ZnCs2I2Br2 (space group Ama2, #40) | r²SCAN+rVV10 | Bader volume averaged over Cs sites 40.2 Å3 | Bader volume averaged over Zn sites 14.6 Å3 | Bader volume averaged over I sites 56.4 Å3 | Bader volume averaged over Br sites 40.9 Å3
ScTeCl (space group Pmmn, #59) | r²SCAN+rVV10 | conduction-band effective mass along b 1.1 m0 | effective mass of electrons along the crystallographic a axis 1.2 m0 | electron effective mass along the c axis 3.0 m0
BiCl3 (space group P-31m) | r²SCAN+rVV10 shifted to the HSE06 gap | n∞ 2.06 | high-frequency dielectric constant 4.26 | 589 nm refractive index 2.15 | long-wavelength birefringence 0.063 | birefringence at 589 nm 0.072 | Vd 18
SrRuP2O8 (space group C2/m, #12) | r2SCAN meta-GGA | E_above_hull 5 meV atom⁻¹ | cohesive energy of the solid 5.48 eV atom⁻¹ | mass density 4.08 g/cc
Al2GeTe4 (space group I-4, #82) | r²SCAN+rVV10 | density of states effective mass for electrons 1.0 m0 | electron effective density of states (Nc) at 300 K 2.6e+19 per cm³ | energy separation to the next conduction band 0.45 eV | hole effective mass mh* 0.50 m0 | hole DOS mass mdh 1.6 m0 | VB effective density of states at 300 K 5.2e+19 per cm³
lanthanum dioxide carbonate (space group Ama2, #40) | r2SCAN meta-GGA | 5d orbital population per La atom (occupied states) 1.1 | normalized first moment of the occupied La 5d projected density of states about the VBM -1.95 eV | 4f orbital population per La atom (occupied states) 0.2 | normalized first moment of the occupied La 4f projected density of states about the VBM -1.04 eV | 2p orbital population per C atom (occupied states) 1.4 | normalized first moment of the occupied C 2p projected density of states about the VBM -6.09 eV
SnMnZnS4 (space group Imma, #74) | r2SCAN meta-GGA | Pugh ratio (K/G) 2.23 | compressional wave velocity 5.29 km/s | transverse wave speed cT 2.81 km/s | average sound velocity 3.14 km/s | Debye temp. 341 K | κ_min 0.81 W/m·K
FeAgK2Cl6 (space group P2_1/c, #14) | HSE06 hybrid DFT | computed Eg^dir 2.23 eV